DFT results

- tetragonal TiW7(201) slab in #123: r2SCAN meta-GGA surface energy 3.7 J m⁻²
- triclinic Fe6Ti4O15 in #2: r2SCAN+U ΔE_f -2.4 eV atom⁻¹
- orthorhombic SrH2Cl4 in #70: AFQMC on cohesion (against r2SCAN+rVV10) ΔE_coh (AFQMC − DFT) -0.08 eV atom⁻¹
- hexagonal MnNiGe: r2SCAN meta-GGA ΔE_f -0.3 eV atom⁻¹
- LiAuS in Fddd, (010) surface: r2SCAN meta-GGA surface energy 0.5 J m⁻²
- hexagonal MoNiP in #189: r2SCAN meta-GGA net magnetic moment μ 0.0 μ_B/atom
- trigonal SrMg2Bi2 in #164: r2SCAN+rVV10 atomic volume 32 A^3/atom
- tetragonal Th3Bi2N2(103) slab in #139: r2SCAN meta-GGA surface energy 0.9 J m⁻²
- trirutile Fe2TeO6: r2SCAN+U calculated density 5.72 g/cm3
- orthorhombic LiMgVO4 in #63: r2SCAN meta-GGA ΔE_f -2.7 eV atom⁻¹
- monoclinic AgGa(SO4)2 in #12: HSE06 hybrid DFT theoretical E_g (direct) 5.06 eV
- orthorhombic Tl2Sr2O5 in #36: G0W0 from HSE06 min. E_g^dir (G0W0, HSE06 start) 3.15 eV, excess of the smallest direct quasiparticle bandgap over the fundamental one in one-shot GW from HSE06 0.38 eV
- Ca4NH5 in P-3m1: HSE06 hybrid DFT theoretical band gap 1.3 eV
- Fe3NiSi in R3m, (0001) surface: r2SCAN meta-GGA surface energy 2.4 J m⁻²
- YMnO3 in P63cm: r2SCAN meta-GGA bulk modulus B_0 167 GPa
- cubic OsGe in #198: HSE06 hybrid DFT theoretical E_g (direct) 0.99 eV
- GaCr5Se8 in C2/m, double counting: fixed, bands: pbesol, kelvin: 600: PBEsol+DMFT at 600 K with a fixed double counting, paramagnetic theoretical paramagnetic-phase band gap from dynamical mean-field theory 0.5 eV, DMFT persistent local moment 3.25 μ_B, largest single-axis instantaneous local moment from dynamical mean-field theory 3.47 μ_B
- hexagonal ordered MnSb0.75As0.25 in #187: r2SCAN meta-GGA bulk modulus B_0 54 GPa
- monoclinic CsTe4 in #14: r2SCAN+rVV10 calculated density 5.27 g/cm3, energy relative to competing phases 0 meV atom⁻¹, energy of cohesion 2.64 eV atom⁻¹
- tetragonal Ti4PdZn in #123: r2SCAN meta-GGA net magnetic moment μ 0.0 μ_B/atom
- paraelectric BaAl2O4: derived from r2SCAN and from the RPA on formation and cohesion (on r2SCAN's orbitals) RPA–DFT formation energy discrepancy 0.067 eV atom⁻¹
- tetragonal Al2CTe in #122: HSE06 hybrid DFT theoretical band gap 1.4 eV
- orthorhombic CuAlTeSe(110) slab in #24: r2SCAN+rVV10 surface energy 0.5 J m⁻²
- tetragonal Ba2LaFe3O9 in #123: r2SCAN meta-GGA largest site-resolved magnetic moment 3.56 μ_B, saturation magnetisation μ_0M_s 0.24 T, absolute spin polarisation at the Fermi level 29 %, magnetic energy difference ΔE = E_other − E_FM (lowest-energy other order) -37 meV per magnetic atom